Simulation summary

Boltzmann equation in r²SCAN predicts that Mn7F16 in C2/m (temperature: 300) (remark: without scattering by electrons or spins) has a mean lattice thermal conductivity in r2SCAN at 300 K of 2.43 W/(m K), a lattice thermal conductivity in its worst direction at 300 K by the Boltzmann equation in r2SCAN of 1.79 W/(m K) and a ratio of the best direction's lattice thermal conductivity to the worst's at 300 K by the Boltzmann equation in r2SCAN of 1.61.

strained cells' stresses (r²SCAN+rVV10) predicts that GeAsSe in Pnna has a longitudinal modulus, as AMSET was given it of 51 GPa.

HSE06 gives SrMg₂O₃ in Immm, no. 71 a calculated band gap of 5.0 eV.

r2SCAN gives potassium silicide in I4₁/acd, no. 142 a density of 1.85 g/cm³, an energy above competing phases of 15 meV/atom and a cohesive energy of 2.89 eV/atom.

r²SCAN+rVV10 predicts that Y₂GeAs in Cmcm, no. 63 has a net moment of 0.0 μB per atom.

r2SCAN predicts that Hf₃Co₂In₃ in P-62m, no. 189 has a volume of 19 Å³ per atom.

r²SCAN+rVV10 predicts that BaAs₂ in Pc, no. 7 has a lattice thermal conductivity in its best direction at 300 K by the Boltzmann equation in r2SCAN of 0.74 W/(m K) and a rise in the lattice thermal conductivity in r2SCAN with dispersion forces at 300 K with one isotope of each element of 0.04 %.

r2SCAN gives TiTcSn₄ in I422, no. 97 a net moment of 0.0 μB per atom.

an independent-particle absorption spectrum (r²SCAN+U) predicts that Mg₂MnWO₆ in R3, no. 146 has a limiting solar efficiency of a film 100 nm thick of 10.0 %.

HSE06 gives MgGa₂SnN₄ in I-42m, no. 121 a calculated least direct gap of 2.44 eV, a calculated band gap with spin-orbit coupling of 2.43 eV, a density of 5.61 g/cm³ and an energy above competing phases of 46 meV/atom.

r2SCAN gives ScIn in P4/mmm, no. 123 a volume of 22 Å³ per atom.

r2SCAN gives Nb₂Ga₃ in P4/m, no. 83 a density of 8.08 g/cm³, an energy above competing phases of 65 meV/atom, a cohesive energy of 4.61 eV/atom and a states at Fermi level of 0.47 per eV per atom.

r2SCAN predicts that Ta₂Co in I4/mcm, no. 140 has a density of 15.23 g/cm³, an energy above competing phases of -39 meV/atom, a cohesive energy of 7.06 eV/atom and a states at Fermi level of 0.80 per eV per atom.

HSE06+D3 gives Y₂SeS₂ in Immm, no. 71 a volume of 26 Å³ per atom.

r2SCAN gives MgSc2S4 in Fd-3m a density of 2.66 g/cm³, an energy above competing phases of -14 meV/atom and a cohesive energy of 5.15 eV/atom.

HSEsol predicts that ZnTaO₃ in P-31m, no. 162 has a calculated band gap of 2.4 eV.